{"formula": "hydroxylated monoclinic HfO2(001), with 7.6 bridging OH per nm²", "case": "Cl atom (bonded to Al; accepting an H bond from O; one of 2 alike) of intact adsorbed AlCl3, coverage 0.95 per nm²", "xc": "PBEsol ΔSCF on r2SCAN+rVV10 geometries", "remark": "its lab check passed, but had no case like this; at best metastable, as a reacted form is lower", "binding energy Eb of the chlorine 2p3/2 level with respect to the vacuum level of the surface without adsorbates (calibrated to one measured line) [eV]": 204.26}
{"formula": "TiN(111), with a full layer of NH in the places of the next N", "case": "Cl atom (in Cl3Zr; bonded to Zr; accepting an H bond from N; one of 3 alike) of the adsorbed product of the step N-H* + ZrCl4 → N-ZrCl3* + HCl, coverage 1.08 per nm²", "xc": "PBEsol ΔSCF on r2SCAN+rVV10 geometries", "remark": "its lab check passed, but had no case like this; an idealized termination; the product may have lower forms", "Cl 2p3/2 binding energy (referenced to the Fermi level, calibrated to one measured line) [eV]": 198.47}